crystal  symmetry  theory  formation energy [eV/atom]
Au1 Se3 Sn1 Y1  #62  r2SCAN+rVV10  -1.06
B1 O1 S1  #6  r2SCAN+rVV10  -1.45
ordered Hf0.5Zr1.5Co  #42  DFT-r2SCAN  -0.18
Co3 Cs2 F8  #12  r2SCAN+U  -2.54
La1 Na1 O6 Ti2  #146  DFT-r2SCAN  -3.31
Cl6 Cs1 Dy1 Mg1  #149  r2SCAN+rVV10  -2.48
K2Ag  P6/mmm  DFT-r2SCAN  0.22
Y3Rh4As4  Immm  DFT-r2SCAN  -1.15
Hf1 Mg6 Y1  #65  DFT-r2SCAN  0.04
Ag3 Mg2 Sc1  #123  DFT-r2SCAN  -0.23
AuZn11In  C2/m  DFT-r2SCAN  0.02
roubaultite (Cu2U3O8(CO3)2(OH)2·4H2O)  -  r2SCAN+U+rVV10  -1.85
Fe9 Sc1 Ta2  #166  DFT-r2SCAN  -0.06
F8 Th1 Zr1  #14  DFT-r2SCAN  -4.25
I2 Li1 O8 V1  #14  DFT-r2SCAN  -1.22
Sc  Fm-3m  DFT-r2SCAN  0.07
Ag1 Co4 Zr1  #216  DFT-r2SCAN  -0.08
Ca1 Mn4 Si4 Zr1  #123  DFT-r2SCAN  -0.51
La1 Pt1 Sn2  #63  DFT-r2SCAN  -0.95
F4 Na2 O2 W1  #60  DFT-r2SCAN  -2.84
anti-ThCr2Si2-type Er2BiO2  -  DFT-r2SCAN  -3.00
Ge2 Ta1 V2 Zr1  #99  DFT-r2SCAN  -0.59
Ag5 Au1 Y6  #65  DFT-r2SCAN  -0.43
Cu1 Fe3 O12 Sr4  #229  r2SCAN+U  -2.05